| Crystal | Symmetry | Functional | Result |
|---|---|---|---|
| CuGe2Te4 | P-42m | r2SCAN+rVV10 | Im ε_inter at ħω = 3 eV 11; Im ε_inter at ħω = 5 eV 6.8 |
| cubic GdTe | Fm3̄m | r2SCAN+rVV10 | Im ε_inter at ħω = 0.5 eV 5.0; Im ε_inter at ħω = 0.75 eV 19; Im ε_inter at ħω = 1 eV 28; Im ε_inter at ħω = 1.25 eV 18; Im ε_inter at ħω = 1.5 eV 7.9; Im ε_inter at ħω = 2 eV 3.2 |